{"compound": "HgBr₂", "space_group": "P-3m1, #164", "system": "Cuᵢ⁰ center, 27 atoms/cell", "method": "vdW-DF2", "remark": "doubtful: the moment doesn't fit the electron count, so bands are partly filled on this k-mesh", "cell spin magnetic moment [μ_B]": 0.735, "largest on-site spin moment [μ_B]": 0.191}
{"compound": "CaFAt", "space_group": "P4/nmm, #129", "method": "r2SCAN+D3(BJ)", "calculated lowest direct bandgap [eV]": 3.931}
{"compound": "Zr5Ru6Al", "space_group": "Immm", "system": "neutral Zr vacancy (site 3 of 3), 24-atom cell, from the pure elements", "method": "rev-vdW-DF2", "remark": "doubtful: it includes the strain energy of another functional's geometry", "E_f [eV]": 4.68}
{"compound": "Al₅InGa₂Sb₄As₄", "space_group": "P1, #1", "method": "PBEsol", "E_f [eV atom⁻¹]": -0.05}
{"compound": "Zr₄AuN₃", "space_group": "P6₃/mmc, #194", "method": "mBEEF", "density of states within about 0.4 eV of the Fermi energy [states/eV per atom]": 0.405}
{"compound": "Hf6Sb2As", "space_group": "P-62m", "system": "(10-10) surface, 12.9 Å film", "method": "vdW-DF", "remark": "doubtful: the cells may differ in a second way, such as a distortion that only some of them made, so their differences needn't come from the stated change", "density of states within about 0.2 eV of the Fermi energy [states/eV per atom]": 0.655}
{"compound": "BaMgInGa₃", "space_group": "P3m1, #156", "method": "PBEsol", "average volume per atom [Å³/atom]": 24.0}
{"compound": "HfTiN₂", "space_group": "R-3m, #166", "system": "(11-20) facet, film thickness 6.2 Å", "method": "HSE06", "calculated E_g [eV]": 0.00}
{"compound": "full-Heusler Sr₂AuBi", "system": "(110) facet, film thickness 8.3 Å", "method": "HSE06", "remark": "doubtful: the gap is so narrow that the bands may be crossed or inverted", "calculated E_g [eV]": 0.11}
{"compound": "FrCsTeCl₆", "space_group": "F-43m, #216", "method": "PBEsol", "E_f [eV atom⁻¹]": -1.37}
{"compound": "CoPt₃Ni₄", "space_group": "P4/mmm, #123", "system": "Fe(Pt) center (site 1 of 2), dopant: Fe, 8.33%", "method": "r²SCAN", "density of states within about 0.4 eV of the Fermi energy [states/eV per atom]": 0.977, "spin polarisation in the vicinity of the Fermi level [%]": -60.79, "cell spin magnetic moment [μ_B]": 26.92, "largest on-site spin moment [μ_B]": 3.295}
{"compound": "Cd₅S₄Te", "space_group": "I-4m2, #119", "system": "I(Te) center, 1 of 5 replaced", "method": "LDA", "calculated widest DOS gap near the Fermi level E_F [eV]": 0.414, "calculated energy gap between occupied and unoccupied states [eV]": 0.000, "experiment": "CdS0.8Te0.2 (alloy, wurtzite, P63mc): optical gap = 2.0 eV (film, direct allowed transition, optical transmission)"}
{"compound": "Cd6S5Se", "space_group": "R3", "system": "neutral S interstitial, 24-atom cell", "method": "r2SCANh", "calculated widest DOS gap near the Fermi level E_F [eV]": 1.880, "calculated energy gap between occupied and unoccupied states [eV]": 1.880}
{"compound": "rhombohedral graphite (C)", "system": "Cl(C) center, 1 of 50 replaced", "method": "r2SCAN+rVV10", "remark": "doubtful: a reported test of magnetic order or of stability may not show what is said of it", "substitution energy E_sub [eV]": 8.41}
{"compound": "Ag₄Ga₄TeSSe₆", "space_group": "P1, #1", "method": "HSE12", "calculated E_g [eV]": 0.00}
{"compound": "La₅GaAl₂", "space_group": "I4/mcm, #140", "system": "V(Ga)⁰ center, 32 atoms/cell", "method": "PBEsol", "density of states within about 0.4 eV of the Fermi energy [states/eV per atom]": 1.048}